{"compound": "clean Ge(001)-2×1", "system": "reaction SiCl2(g) → SiCl2* (addition to dangling bonds; the Si atom bridges the two sites) at neighbouring atoms of two dimers in one row (bare Ge and bare Ge), 2.56 nm² cell", "method": "rev-vdW-DF2//r²SCAN+rVV10", "remark": "not checked against measurements", "reaction energy with the separated reactants as the zero of energy, to the product [eV]": -1.83}
{"compound": "Si(111):H with a single H on every topmost Si atom", "system": "F atom (in F2N; bonded to N; one of 2 alike) of reacted NF3 (split into F2N (on Si) and F (on Si)), adsorbed at a surface density of 0.87 × 10¹⁴ per cm²", "method": "r²SCAN ΔSCF on r²SCAN+rVV10 geometries", "remark": "other products may be lower; less sure, as electrons probably drifted into a level that the hole pulls down", "BE(F 1s) relative to E_vac of the surface prior to adsorption (single-line experimental calibration) [eV]": 690.49}
{"compound": "HfO2 in the polar orthorhombic Pca2_1 structure with Y replacing 6.25% of the cations and O vacancies on 1.56% (compensating) and 3.12% (uncompensated) of the O sites", "system": "cell relaxed to zero stress, single Hf30Y2O61 SQS, lowest-energy polarization inversion path found with no imposed uniformity, 32 f.u.", "method": "HSE06 on r²SCAN+rVV10 geometries", "remark": "not checked against measurements; an electronic state is unsure; the saddle is unconfirmed; a path that begins at a vacancy wasn't tried", "polarisation switching barrier [meV per formula unit]": 63.1}
{"compound": "amorphous indium gallium oxide with an atomic In:Ga ratio of 2:1", "system": "O atom (bonded to 3 In and 1 Ga at 1.96 to 2.39 Å), sample 1, generated by quenching, no defect introduced", "method": "r²SCAN", "remark": "such values missed their lab check; a learned potential made the glass", "¹⁷O NMR quadrupolar coupling parameter C_Q [MHz]": 4.07, "asymmetry parameter η of the electric field gradient tensor": 0.43}
{"compound": "solid Hf(C5H4SiMe3)(C7H7) (C5H4SiMe3 has SMILES C[Si](C)(C)c1cc[cH-]c1, C7H7 has SMILES C1=CC=C[CH-]C=C1)", "system": "molecular crystal, space group P21/c, 4 formula units per primitive cell, hypothetical packing copied from the Zr analogue", "method": "rev-vdW-DF2", "remark": "this method missed its lab check on differences between like compounds", "zero-point contribution to ΔH_sub [kJ mol⁻¹]": -3.9}
{"compound": "(Ca, Zr)-codoped w-AlN with Ca on 8.33% and Zr on 8.33% of cation sites", "system": "single-domain (0001) epitaxial film, -3% biaxial strain, alloy modeled by one Al40Ca4Zr4N48 SQS", "method": "r²SCAN", "remark": "the same calculation in r2SCAN+rVV10 missed its lab check", "piezoelectric strain coefficient d33,f of a clamped thin film, normal to the film plane [pm/V]": 2.82}
{"compound": "pair of neutral Sc and In atoms in vacuum", "system": "lowest state found, impact parameter b = 0, vs. E_cm", "method": "scalar-relativistic Hartree-Fock", "remark": "not checked against measurements", "distance of closest approach r_0 at E = 1 eV [angstrom]": 2.390, "distance of closest approach r_0 at E = 3 eV [angstrom]": 2.122, "distance of closest approach r_0 at E = 10 eV [angstrom]": 1.781, "distance of closest approach r_0 at E = 30 eV [angstrom]": 1.449, "distance of closest approach r_0 at E = 100 eV [angstrom]": 1.114, "distance of closest approach r_0 at E = 300 eV [angstrom]": 0.839}
{"compound": "gaseous CF3OCH3", "system": "name: methyl trifluoromethyl ether", "method": "B2GP-PLYP-D3(BJ)//ωB97X-D3(BJ)", "remark": "not checked against measurements", "adiabatic electron affinity (anion is a weakly bound complex of fragments) [eV]": 0.58, "vertical electron detachment energy of the weakly bound anionic fragment complex [eV]": 5.67}
{"compound": "bond-cleaving attack of HF, accompanied by AcOH, on the Si–N bond of the Si3N4 cluster model SiF3-N(SiH3)2 in water", "system": "associative mechanism, not the lowest pathway located, 3 additional explicit waters, preformed etchant complex at 1 mol/L", "method": "LC-ωPBE-D3(BJ)/SMD//B3LYP-D4", "remark": "this method missed its lab check; ωB97M-V's Si-N barriers are far below those from measured etch rates", "ΔG‡(25 °C, largest rise from reactants or any earlier minimum) [kJ mol⁻¹]": 45.7}
{"compound": "the gas-phase reaction Al(CH3CH(CH2)CH3)2Cp → AlH(CH3CH(CH2)CH3)Cp + CH3C(CH2)CH3", "method": "rev-vdW-DF2//PBE0-D3(BJ)", "remark": "the same calculation in ωB97M-V missed its lab check", "298 K enthalpy of reaction [kJ mol⁻¹]": 91.9}
{"compound": "NbS (niobium monosulfide)", "space_group": "No. 187", "method": "RPBE + Boltzmann transport with electron-phonon scattering", "remark": "the same calculation in r2SCAN missed its lab check on Hall coefficients for a constant mean free path", "low-field ordinary Hall constant at 295 K for a field applied along the a direction (positive if hole-like) [×10⁻¹⁰ m³/C]": -0.199, "ordinary Hall resistivity per unit field ρ_H/B at 295 K for weak B along c (negative for electron-like conduction) [×10⁻¹⁰ m³/C]": -1.49, "ordinary Hall effect (OHE) coefficient averaged over orientations at 295 K (weak field, negative for electrons) [×10⁻¹⁰ m³/C]": -0.628, "phonon-limited Hall mobility at 295 K from direction-averaged transport coefficients [cm²/Vs]": 3.1}
{"compound": "a-HfO2 (6.7 OH/nm²)", "system": "MoCl5 adsorbed on a full inhibitor layer of ethanol (bound by EtOH + OH* → C2H5O* + H2O; 5.9 per nm²), supercell area of 1.19 nm²", "method": "HSE06-D3(BJ)//r²SCAN+rVV10", "remark": "not checked against measurements; its electronic state is in doubt; one patch of a glass that a learned potential made", "molecular adsorption energy (negative if bound) [eV]": -0.77}
{"compound": "RuO(chd) adsorbed on Ru(10-15)", "system": "chd: 1,3-cyclohexadiene", "method": "rev-vdW-DF2", "q_Bader(ads) [e]": -0.85, "adsorption-induced work function change at a coverage of one adsorbate per 1.35 nm² [eV]": -0.44, "top harmonic vibrational frequency of the adsorbed species [1/cm]": 3022}
{"compound": "the gas-phase dissociative ionization e⁻ + Ga(MeCp)Me2 → GaMe2⁺ + MeCp + 2 e⁻", "method": "r²SCAN-D4//ωB97X-D3(BJ)", "remark": "not checked against measurements", "thermochemical onset at 0 K [eV]": 8.76}
{"compound": "Bi4I", "space_group": "No. 12", "system": "r2SCAN-relaxed structure, b < c < a", "method": "LAK", "remark": "without dispersion, so weakly bound layers or chains may lie too far apart", "ratio λ/⟨σ⟩ of mean free path to direction-averaged conductivity (constant λ) [×10⁻¹⁶ Ω m²]": 65.7}
{"compound": "elementary step TiBr4* + H* ⟶ TiBr3* + HBr* on Al-terminated γ-phase TiAl(110)", "method": "rev-vdW-DF2", "remark": "this method puts whole depositions too far uphill", "energy change of the surface reaction, each species adsorbed on its own [eV]": 1.98}